DFT results

At the RPBE-D3//r2SCAN+rVV10 level, Si2H6 adsorbed on Si(100)-(2×1), with one Cl on each dimer atom (coverage 0.85 per nm², intact) (remark: not checked against measurements; at best metastable, as a reacted form is lower in r2SCAN+rVV10) shows an adsorption energy (negative if bound) of -0.22 eV.
According to rev-vdW-DF2, the AlH$_2$F adsorbate on the Al/Ir-terminated IrAl(110) facet (remark: this method missed its lab check; a bond is so stretched that an adsorbate may be little more than its pieces) has an adsorption energy E$_{ads}$ (negative = bound) of -3.53 eV and a formation energy referenced to solid Al and gas-phase HF and H$_2$ of -3.97 eV.
At the ωB97M-V//r2SCAN+rVV10 level, benzene adsorbed on dried amorphous SiO2, with strained, exposed Si and 1.4 free OH per nm² (coverage 0.69 per nm², intact) (remark: the same calculation in r2SCAN+rVV10 missed its lab check; one small patch, and a learned potential made the glass; the surface is metastable, as it has a lower form) shows an adsorption energy (negative if bound) of -0.71 eV.
According to rev-vdW-DF2//r2SCAN+rVV10, atomic Cl adsorbed on GaN(0001), with three Cl for every four top Ga atoms (0.95 adsorbates per nm²) (remark: not checked against measurements; the slab has an unscreened polarization field; at best metastable, as a reacted form is lower in r2SCAN+rVV10) has an adsorption energy (negative if bound) of -1.09 eV and an adsorption energy E$_{ads}$, with ½ E(Cl$_2$) as the adsorbate reference of 0.32 eV.
At the vdW-DF2 level, SiH3(NEt2) adsorbed on bare NiSi(010), in the setting Pnma, whose b is the shortest axis (coverage 0.89 per nm², intact) (remark: not checked against measurements; the thin slab distorts; the surface is metastable, as it has a lower form) shows an adsorption energy (negative if bound) of -0.37 eV.
According to RPBE-D3//r2SCAN+rVV10, SiH3(NEt2) adsorbed on amorphous HfO2 with 6.7 OH per nm² (coverage 0.84 × 10¹⁴ cm⁻², molecular state) (remark: not checked against measurements; one small patch, and a learned potential made the glass) has an adsorption energy (negative if bound) of -0.97 eV.
According to RPBE//rev-vdW-DF2, Al(CH3CH(CH2)CH3)3 adsorbed on Al-terminated θ-CuAl2(001) precovered with 21.9 Cu per nm² (cell cross-section 1.83 nm^2) (remark: the same calculation in rev-vdW-DF2 missed its lab check on clean surfaces; the layer has a lower arrangement that the search missed; the layer is metastable) has an adsorption energy E$_{ads}$ (negative = bound) of -0.05 eV.
At the r2SCAN+rVV10 level, H$_2$S adsorbate on the clean (111) surface of rhodium (coverage 1.01 × 10¹⁴ cm⁻², molecular state) (remark: this method missed its lab check; at best metastable, as a reacted form is lower in r2SCAN+rVV10) shows an adsorption energy (negative if bound) of -1.20 eV.